DFT results

According to r2SCAN, Fe(OH)2F [Cc] has a net spin moment of 0.00 μ_B/atom. According to r²SCAN+U, SrFe2O4 [F-43m] has a density ρ of 2.98 g/cm^3 and a formation energy ΔEcp relative to the most competing phases of 448 meV per atom. At the r2SCAN level, LiTiF4 [I-4m2] shows a formation energy per atom of -3.47 eV/atom. At the r²SCAN+U level, Rb2Li3Mn3O8 [P222] shows a calculated band gap Eg of 2.12 eV.